First-principles data

ωB97X-D3(BJ) gives gaseous InCl(NH2)2⁺ (doublet, cation of: diamidochloroindium) a ZPE of 1.360 eV, a lowest harmonic frequency of 99 cm-1 and a max. harmonic vib. freq. of 3683 cm-1. ωB97X-D3(BJ) gives gaseous MoCp⁻ (septet, anion of: (cyclopentadienyl)molybdenum) a ZPE of 2.234 eV. ωB97X-D3(BJ) predicts that gaseous MoCl2(OH)⁻ (quintet, anion of: dichloro(hydroxo)molybdenum) has a ZPE of 0.404 eV, a lowest harmonic frequency of 63 cm-1 and a max. harmonic vib. freq. of 3846 cm-1. ωB97X-D3(BJ) predicts that gaseous B(OiPr)⁺ (doublet, cation of: isopropoxoboron) has a ZPE of 2.733 eV. ωB97X-D3(BJ) gives gaseous AlCl2(dmae)⁻ (doublet, anion of: dichloro(2-dimethylaminoethoxo)aluminium) (remark: the ion is at best metastable) a ZPE of 4.027 eV. ωB97X-D3(BJ) gives gaseous SiCl(NH2)2⁻ (singlet, anion of: diamidochlorosilicon) a ZPE of 1.440 eV, a lowest harmonic frequency of 154 cm-1 and a max. harmonic vib. freq. of 3617 cm-1. ωB97X-D3(BJ) gives gaseous SiCl(NH2)2 (name: diamidochlorosilicon) a ZPE of 1.479 eV, a lowest harmonic frequency of 196 cm-1 and a max. harmonic vib. freq. of 3706 cm-1. ωB97X-D3(BJ) gives gaseous Nb(NH2)4⁻ (triplet, anion of: tetraamidoniobium) (remark: a ground state's spin is unsure; the ion is at best metastable) a ZPE of 2.636 eV.